DFT results

crystal, space group, method, result
1:2 ordered perovskite barium magnesium tantalate, -, r²SCAN, mean Bader basin volume V_Bader of Ba 21.3 Å^3; mean Bader basin volume V_Bader of Mg 4.7 Å^3; mean Bader basin volume V_Bader of Ta 9.0 Å^3; mean Bader basin volume V_Bader of O 13.2 Å^3
monoclinic Ga4Eu3Ge6, No. 12, r²SCAN, mean Bader basin volume V_Bader of Eu 20.2 Å^3; mean Bader basin volume V_Bader of Ga 19.2 Å^3; mean Bader basin volume V_Bader of Ge 24.4 Å^3
monoclinic Ag2CoLa8, No. 12, r²SCAN, mean Bader basin volume V_Bader of La 29.9 Å^3; mean Bader basin volume V_Bader of Co 29.7 Å^3; mean Bader basin volume V_Bader of Ag 33.8 Å^3
trigonal CrSbPoO6, No. 163, r²SCAN+U, mean Bader basin volume V_Bader of Cr 7.7 Å^3; mean Bader basin volume V_Bader of Sb 8.9 Å^3; mean Bader basin volume V_Bader of Po 15.7 Å^3; mean Bader basin volume V_Bader of O 13.1 Å^3
tetragonal Rh5NiCo2, No. 139, r²SCAN, mean Bader basin volume V_Bader of Co 10.2 Å^3; mean Bader basin volume V_Bader of Ni 10.9 Å^3; mean Bader basin volume V_Bader of Rh 14.4 Å^3
monoclinic SnNb4Ta, No. 12, r²SCAN, mean Bader basin volume V_Bader of Ta 18.8 Å^3; mean Bader basin volume V_Bader of Nb 17.6 Å^3; mean Bader basin volume V_Bader of Sn 22.6 Å^3
rhombohedral NpCd2PbO6, No. 146, r²SCAN+U, mean Bader basin volume V_Bader of Pb 20.6 Å^3; mean Bader basin volume V_Bader of Cd 15.4 Å^3; mean Bader basin volume V_Bader of Np 14.2 Å^3; mean Bader basin volume V_Bader of O 14.2 Å^3
tetragonal Ni4MoTi5, No. 123, r²SCAN, mean Bader basin volume V_Bader of Ti 10.3 Å^3; mean Bader basin volume V_Bader of Mo 19.9 Å^3; mean Bader basin volume V_Bader of Ni 16.9 Å^3
tetragonal PdIr2Y3, No. 123, r²SCAN, mean Bader basin volume V_Bader of Y 14.3 Å^3; mean Bader basin volume V_Bader of Ir 27.0 Å^3; mean Bader basin volume V_Bader of Pd 25.9 Å^3
cubic manganese iodine boracite (Mn3B7O13I), No. 219, r²SCAN+U, mean Bader basin volume V_Bader of Mn 11.1 Å^3; mean Bader basin volume V_Bader of B 1.2 Å^3; mean Bader basin volume V_Bader of O 11.9 Å^3; mean Bader basin volume V_Bader of I 37.1 Å^3
tetragonal IrNi12Co3, No. 123, r²SCAN, mean Bader basin volume V_Bader of Co 10.4 Å^3; mean Bader basin volume V_Bader of Ni 10.6 Å^3; mean Bader basin volume V_Bader of Ir 16.1 Å^3
tetragonal PtPd4MnP, No. 123, r²SCAN, mean Bader basin volume V_Bader of Mn 10.6 Å^3; mean Bader basin volume V_Bader of Pd 15.7 Å^3; mean Bader basin volume V_Bader of Pt 18.9 Å^3; mean Bader basin volume V_Bader of P 12.2 Å^3